Calculated properties

## bond scission of adsorbed CH2C(O)O that gives CHC(O)O* and H* on molybdenum (321)
r²SCAN+rVV10//rev-vdW-DF2 results
remark: the same calculation in rev-vdW-DF2 missed its lab check
activation energy from the adsorbed reactant: 0.62 eV

## YNiSn [Pnma], r2SCAN structure, axes b < a < c
PBEsol + Boltzmann transport with a constant mean free path results
remark: the same calculation in r2SCAN missed its lab check; so anisotropic that a polycrystal's value can lie far from the mean
ordinary RH at 295 K (H ∥ a, low-field limit, negative if electron-like): 5.17 ×10⁻¹⁰ m³/C
normal Hall coefficient at 295 K (low field along b, negative for n-type conduction): -0.433 ×10⁻¹⁰ m³/C
normal Hall coefficient at 295 K in a weak magnetic field parallel to c (negative for n-type conduction): 2.85 ×10⁻¹⁰ m³/C
low-field ordinary Hall constant at 295 K, averaged over field directions (positive if hole-like): 2.53 ×10⁻¹⁰ m³/C

## a 3-atom Ir cluster on Ir(111), lowest heaped or upright form
r²SCAN+rVV10 results
closest Ir···Ir contact within the cluster: 2.31 Å
d_min to surface Ir: 2.46 Å
sum of the Bader charges of the cluster atoms: -0.05 e
net Hirshfeld spin moment of the cluster: 1.2 μ_B
binding energy of the cluster to the surface, relative to the free cluster in the same frozen geometry (positive if bound): 9.33 eV

## gas-phase dissociation TiCpBr → TiCp + Br
CCSD(T)//ωB97X-D3(BJ) results
remark: not checked against measurements; a ground state's spin is unsure
BDE at 0 K: 4.89 eV

## formation of the V(OH)3⁺/OH⁻ ion pair in electron collisions with free V(OH)4 molecules
ωB97M-V//ωB97X-D3(BJ) results
remark: not checked against measurements
Eth (thermochemical, 0 K): 9.78 eV

## HF surface species on tetragonal MoSi2(110) with Mo and Si in the outermost layer
rev-vdW-DF2 results
remark: this method missed its lab check on binding energies
adsorption Gibbs free energy ΔG_ads(T, p) at T = 200 °C and p = 10 Pa, harmonic approximation: 0.63 eV
adsorption Gibbs free energy ΔG_ads(T, p) at T = 300 °C and p = 10 Pa, harmonic approximation: 0.83 eV
adsorption Gibbs free energy ΔG_ads(T, p) at T = 400 °C and p = 10 Pa, harmonic approximation: 1.03 eV

## otherwise hydrogen-covered 4H-SiC(000-1), reaction NH3(g) → NH2* + H* (dissociative adsorption) at two neighbouring top atoms (bare C and bare C), A = 0.98 nm² per surface cell
ωB97M-V//r²SCAN+rVV10 results
remark: not checked against measurements
adsorption energy of the reactant before it reacts (negative values mean binding): -1.38 eV
overall reaction energy, from the separated reactants to the product: -3.39 eV

## Ni2Si [Pnma], antisite disorder, long-range order parameter 0.74, where 1 is ordered and 0 random, atoms at rest, averaged over directions
r²SCAN + Kubo-Greenwood on PBEsol geometries results
remark: not checked against measurements; a cell changed shape, which a film might not allow
ρ_res: 81.8 μΩ-cm

## near-interface O vacancy with both H and F added, for a-Al2O3 on a-InGaZnO4, 1.2 Å into the a-Al2O3 from interface 1
r2SCAN results
remark: one site in one model; includes a wider rearrangement of the stack; a lower structure may be missing; not checked against measurements
binding energy (positive if bound) relative to a free H atom and a free F atom (charge +2 before and after): 7.35 eV
binding energy (positive if bound) relative to a free H atom and a free F atom (Fermi level at the VBM of amorphous InGaZnO4): 7.35 eV
binding energy (positive if bound) relative to a free H atom and a free F atom (Fermi level at mid-gap of amorphous InGaZnO4): 7.35 eV
binding energy (positive if bound) relative to a free H atom and a free F atom (Fermi level at the CBM of amorphous InGaZnO4): 7.35 eV

## amorphous phase of InGaZnO4 (3 K/ps quench), O atom (bonded to 2 In and 2 Zn at 1.91 to 2.26 Å), no defects, quench #8
HSE06 on r²SCAN geometries results
remark: such values missed their lab check; a learned potential made the glass
¹⁷O quadrupolar coupling constant C_Q: -1.80 MHz

## m-Hf0.5Zr0.5O2 (010) slab in vacuum (P21/c, 6 cation layers), Hf/Zr alternating plane by plane, 2×1 in-plane cell, unpassivated
r²SCAN+rVV10 results
remark: not checked against measurements
longitudinal surface stress along the 10.21 Å edge of the surface cell (negative if compressive): 0.86 N/m
surface stress perpendicular to the 10.21 Å cell edge (tensile positive): 4.86 N/m
surface shear stress magnitude along the 10.21 Å cell vector: 0.38 N/m

## Si2* → 2 Si* on Ru(10-15)
optB88-vdW//rev-vdW-DF2 results
remark: the same calculation in rev-vdW-DF2 missed its lab check; an adsorbate's atoms are at most weakly bonded to each other
activation energy from the adsorbed reactant: 0.63 eV

## amorphous InGaZnO_x (In/Ga/Zn molar ratio 3/1/2), O atom (bonded to 1 In, 1 Ga and 1 Zn; 3.80 Å from the defect) at interstitial H (charge -1; as a hydroxyl; nearest metals In at 2.6 Å, In at 2.6 Å, Ga at 2.7 Å, Zn at 2.8 Å and In at 3.1 Å)
HSE06 on r²SCAN geometries results
remark: such values missed their lab check; a learned potential made the glass; it may ionize in a larger cell; metals trap two of the electrons, and in HSE06 such forms are almost never as stable as charge +1
¹⁷O quadrupolar coupling constant C_Q: 4.38 MHz

## model native oxide of Cu: Cu2O(100), bridging OH coverage 5.6 per nm², reaction O-H* + HfCp(OMe)3 → O-Hf(C5H5)(OMe)2* + MeOH (HfCp(OMe)3 = (cyclopentadienyl)trimethoxohafnium), 1.43 nm² periodic slab, gas held at 10 Pa
transition-state theory on rev-vdW-DF2//r²SCAN+rVV10 results
remark: this method missed its lab check on sticking probabilities
log10 of the net rate per site in s⁻¹ at 150 °C, ignoring competing reactions: 4.1
log10 of the net rate per site in s⁻¹ at 250 °C, ignoring competing reactions: 3.2
log10 of the net rate per site in s⁻¹ at 350 °C, ignoring competing reactions: 2.0
log10 of the net rate per site in s⁻¹ at 450 °C, ignoring competing reactions: 1.2

## TaHCp adsorbed on Si-terminated TaSi2(10-12)
optB88-vdW//rev-vdW-DF2 results
remark: the same calculation in rev-vdW-DF2 missed its lab check
energy of formation from Ta(s), CH4(g) and H2(g): 3.20 eV

## gaseous Zr(vinyl)4, name: tetravinylzirconium
binary-encounter-Bethe (BEB) theory on Hartree-Fock orbitals with an ωB97M-V threshold results
remark: not checked against measurements; Hartree-Fock's electronic state may differ from DFT's
total ionization cross section at an incident electron energy of 10 eV: 0.380 Å²
total ionization cross section at an incident electron energy of 12 eV: 2.04 Å²
total ionization cross section at an incident electron energy of 15 eV: 5.09 Å²
total ionization cross section at an incident electron energy of 20 eV: 10.3 Å²
total ionization cross section at an incident electron energy of 30 eV: 17.7 Å²
total ionization cross section at an incident electron energy of 50 eV: 23.4 Å²

## 2×1-reconstructed Si(100) with both atoms of each dimer terminated by one H apiece, reaction Si-H* + Si3H8 → Si-SiH(SiH3)2* + H2, A = 1.18 nm² per cell
rev-vdW-DF2//r²SCAN+rVV10 results
remark: r2SCAN+rVV10 missed its lab check on barriers
activation barrier relative to the adsorbed state: 2.14 eV
ETS − E(separated reactants): 1.69 eV

## (10-10) 180° domain wall in wurtzite ZnSe, m-plane IDB*, -3% basal-plane biaxial strain
PBEsol results
remark: not checked against measurements
σDW: 168.1 mJ/m²
DW migration barrier (whole wall, one step): 293.9 mJ/m²
change in polarization across the domain wall: 125.8 μC cm⁻²

## an isolated pair of neutral Li and Mn atoms, lowest electronic state found, head-on collision, by centre-of-mass energy
scalar-relativistic PBE0 results
remark: not checked against measurements
r_min at 1000 eV: 0.2584 Å
r_min at 3000 eV: 0.1468 Å

## rutile TiO2 with 5 Hf for Ti in 8 formula units, one quasi-random cell, stress-free, space group Imm2
r²SCAN+rVV10 results
remark: not checked against measurements
effective coordination number (ECoN) of Ti: 5.6
largest titanium shift from the ideal position: 0.22 Å
largest oxygen shift from the ideal position: 0.11 Å

## gas-phase reaction GaCl2(NEtMe) → GaCl2 + NEtMe
a collision-limit estimate on CCSD(T)//PBE0-D3(BJ) results
remark: not checked against measurements
upper-bound log10 k(p→∞) at 200 °C, with k in s⁻¹: -16.1
upper-bound log10 k(p→∞) at 300 °C, with k in s⁻¹: -9.8
upper-bound log10 k(p→∞) at 400 °C, with k in s⁻¹: -5.5

## OH-terminated α-cristobalite SiO2(101) bearing 4.9 single Si–OH groups per square nanometer, O atom (in C6H20HfN3O3Sn; bonded to H, Sn and Hf) of the adsorbed product of the step Sn-O-H* + Hf(NMe2)4 → Sn-O-Hf(NMe2)3* + HNMe2 (earlier: SnCl4 binds at O-H and loses Cl as HCl, then H2O replaces the grafted group's Cl with OH, releasing HCl (three times)), surface coverage 0.61 nm⁻²
r²SCAN+rVV10 results
remark: the product may have lower forms
d_O-H: 0.96 Å
d_O-Sn: 2.09 Å
d_O-Hf: 2.29 Å
height z (z = 0 at the top heavy atom of the adsorbate-free surface): 2.6 Å

## Cl-doped Rh Σ5 (310)[001] symmetric tilt grain boundary (fcc), replacing Rh at the most open boundary site, coverage of one solute atom per 0.91 nm²
r2SCAN results
remark: this method missed its lab check
segregation energy ΔE_seg from a bulk Rh substitutional site (negative if bound): -1.41 eV

## wurtzite Al0.75Sc0.25N with Ga on 50% of the cation sites, stress-free, one quasi-random Ga24Sc12Al12N48 cell, uniform polarization reversal through the layered hexagonal structure
r2SCAN results
remark: not checked against measurements
ferroelectric switching barrier: 246.5 meV per formula unit
total energy change on polarization reversal with the dopant configuration frozen: 3.4 meV per formula unit